amorphous ternary oxide containing indium and zinc in a mole ratio of 1 to 5, Zn atom (neighbours O at 1.96, 1.97 and 1.97 Å; H at 1.63 Å; nearest metal Zn at 2.86 Å; 1.63 Å from the defect) at interstitial H (charge -1; as H on metal; nearest metals Zn at 1.6 Å, In at 1.9 Å, Zn at 2.2 Å, Zn at 3.1 Å and In at 3.2 Å); DFT-r2SCAN (remark: such values missed their lab check; a learned potential made the glass; usually not the lowest form at this charge; includes a lasting rearrangement of the glass); electric quadrupole interaction constant C_Q(⁶⁷Zn): 15.4 MHz; asymmetry parameter of the nuclear quadrupole interaction: 0.82